DFT results

- decomposition of surface-bound PF₂ to surface-bound PF and fluorine adatom on Rh(100): harmonic transition-state theory on RPBE//rev-vdW-DF2 base-10 logarithm of the forward reaction rate constant in s⁻¹ at 200 °C 7.8, base-10 logarithm of the forward reaction rate constant in s⁻¹ at 300 °C 8.7, base-10 logarithm of the forward reaction rate constant in s⁻¹ at 400 °C 9.3, log10 of the backward rate constant in site⁻¹ s⁻¹ at 300 °C and unit coverages 4.1